Simulation summary

pristine Cu(111), Ga atom (bonded to 3 Cu of the surface) of reacted GaI3 (split into GaI (on Cu) and 2 × I (on Cu)), coverage 1.14 per nm² by PBEsol ΔSCF on r2SCAN+rVV10 geometries (remark: not checked against measurements; other products may be lower) → XPS chemical shift of Ga 2p3/2 vs. Ga bonded to 3 I in GaI$_{3}$(g) (adsorbate-free surface work function added) -3.43 eV
hydroxyl-terminated beta-Ga$_{2}$O$_{3}$ (010) surface carrying 5.8 OH/nm² at terminal sites and 5.8 OH/nm² at bridging sites, Ga atom (in C4H10GaO; bonded to O and C, and to 2 O of the surface) of the adsorbed product of the step O-GaEt2* + N2O → O-GaEt(OEt)* + N2 (earlier: GaEt3 binds at O-H and loses Et as C2H6), coverage 0.73 per nm² by PBEsol ΔSCF on r2SCAN+rVV10 geometries (remark: its lab check passed, but had no case like this; the product may have lower forms) → gallium 2p3/2 core-electron binding energy shift (ΔCEBE) from the same level in the substrate 0.46 eV
TiN(111) with NH adsorbed at 100% of the lattice positions that the next N atoms would occupy, Ga atom (in C2H6Ga; bonded to 2 C, and to 2 N of the surface) of the adsorbed product of the step N-H* + GaMe3 → N-GaMe2* + CH4, coverage 1.08 per nm² by RPBE ΔSCF on r2SCAN+rVV10 geometries (remark: not checked against measurements; an idealized termination; the product may have lower forms; the hole is probably overscreened in this small cell) → work-function-corrected Ga 2p3/2 core-level shift relative to Ga bonded to 3 C in gaseous GaMe3 (adsorbate-free surface Φ added) -3.66 eV
pristine GaN (10-10) facet, surface Ga atom (bonded to 3 N, and to C of the adsorbate; 0.1 Å above the adsorbate-free surface's top heavy atom) beside reacted AlMe2(OiPr) (split into C4H10AlO (on Ga and N) and CH3 (on Ga)), coverage 1.01 per nm² by HSE06 ΔSCF on r2SCAN+rVV10 geometries (remark: its lab check passed, but had no case like this; other products may be lower) → gallium 2p3/2 core-electron binding energy shift (ΔCEBE) from the same level in the substrate -0.05 eV
gaseous gallium tribromide (GaBr3), Ga atom (bonded to 3 Br), isolated molecule by all-electron r2SCAN ΔSCF on r2SCAN+rVV10 geometries (remark: its lab check passed, but lacked some of these elements) → Ga 2p3/2 XPS chemical shift vs. Ga bonded to 3 C in gas-phase TMGa 2.55 eV